compound & system & functional & remark & lowest removal energy found among the sites, with any ligands supplied by the surface [eV] \\
\hline
AlN(0001), with NH2 on three in four of the top Al atoms and NH3 on the rest, after replacing 9.0 NH2 per nm² by Cl & removal of one surface atom as AlCl3(g), 1.00 nm² cell & r2SCAN+rVV10 & not checked against measurements; an upper bound; the polar slab has an unscreened field & 4.81 \\
amorphous HfO2 with 6.7 OH per nm², after adsorbing 0.8 HCl per nm² & removal of one surface atom as H2O(g), 1.20 nm² cell & HSE06//r2SCAN+rVV10 & not checked against measurements; a rebuilt layer, which a real surface needn't reach; an upper bound; one patch of a glass that a learned potential made & 1.29 \\
initially unpassivated copper (100) surface with oxygen adsorbed to an areal density of 7.9 atoms/nm² & removal of one surface atom as CuO(g), 1.01 nm² supercell & rev-vdW-DF2//r2SCAN+rVV10 & not checked against measurements; an upper bound & 4.94 \\
HF-covered MgO(100) (5.7 HF/nm², initially bare) & removal of one surface atom as MgF2(g), 1.41 nm² supercell & r2SCAN+rVV10 & not checked against measurements; a rebuilt layer, which a real surface needn't reach; an upper bound & 6.65 \\
Si(110), with one H on each top Si atom, after replacing 0.8 H per nm² by Cl & removal of one surface atom as SiCl(g), 1.25 nm² cell & rev-vdW-DF2//r2SCAN+rVV10 & not checked against measurements; an upper bound & 5.22 \\
initially bare Pt(111), after adsorbing 5.0 Cl per nm² & removal of one surface atom as PtCl2(g), 0.80 nm² cell & r2SCAN+rVV10 & not checked against measurements; an upper bound & 4.71 \\
HCl/a-InGaZnO4 (coverage 7.7 nm⁻², clean starting surface) & removal of one surface atom as InCl3(g), 1.16 nm² supercell & rev-vdW-DF2//r2SCAN+rVV10 & not checked against measurements; a rebuilt layer, which a real surface needn't reach; an upper bound; one patch of a glass that a learned potential made & 2.33 \\
initially bare rutile TiO2(110), after replacing 1.7 O per nm² by 2 F each & removal of one surface atom as TiF4(g), 1.15 nm² cell & RPBE//r2SCAN+rVV10 & not checked against measurements; a rebuilt layer, which a real surface needn't reach; an upper bound; sensitive to the slab's thickness & 3.06 \\
initially bare Al(110), after adsorbing 4.4 F per nm² & removal of one surface atom as AlF(g), 0.90 nm² cell & RPBE//r2SCAN+rVV10 & not checked against measurements; a rebuilt layer, which a real surface needn't reach; an upper bound & 1.92 \\
HCl-covered GaN(10-10) (6.1 HCl/nm², initially bare) & removal of one surface atom as GaCl3(g), 0.99 nm² supercell & RPBE//r2SCAN+rVV10 & not checked against measurements; an upper bound & 3.78 \\
Si0.5Ge0.5(100)(2×1) with one H per dimer atom, after H-to-F exchange of 6.5 H/nm² & removal of one surface atom as GeF4(g), 1.23 nm² supercell & rev-vdW-DF2//r2SCAN+rVV10 & not checked against measurements; a rebuilt layer, which a real surface needn't reach; an upper bound; one random arrangement of the alloy & 5.68 \\
clean Pd(111) surface & removal of one surface atom as Pd(g), 0.79 nm² supercell & RPBE//r2SCAN+rVV10 & not checked against measurements; an upper bound; its electronic state is in doubt; r2SCAN+rVV10's magnetism here may be an artefact & 3.90 \\
initially bare InP(110), after adsorbing 12.2 F per nm² & removal of one surface atom as PF3(g), 1.47 nm² cell & rev-vdW-DF2//r2SCAN+rVV10 & not checked against measurements; a rebuilt layer, which a real surface needn't reach; an upper bound & 1.33 \\
initially unpassivated ruthenium (10-10) surface with oxygen adsorbed to an areal density of 2.2 atoms/nm² & removal of one surface atom as Ru(g), 0.92 nm² supercell & RPBE//r2SCAN+rVV10 & not checked against measurements; an upper bound; r2SCAN+rVV10's magnetism here may be an artefact & 6.86 \\
reorganized amorphous Ta2O5 surface with OH termination after HF adsorption to a coverage of 6.3 nm⁻² & removal of one surface atom as TaF5(g), 1.27 nm² supercell & HSE06//r2SCAN+rVV10 & not checked against measurements; a rebuilt layer, which a real surface needn't reach; an upper bound; one patch of a glass that a learned potential made & 5.05 \\
Al2O3 (amorphous, OH-terminated, rearranged) with F substituted for OH at an areal density of 3.6 nm⁻² & removal of one surface atom as AlF3(g), 1.11 nm² supercell & r2SCAN+rVV10 & not checked against measurements; a rebuilt layer, which a real surface needn't reach; an upper bound; one patch of a glass that a learned potential made & 4.68 \\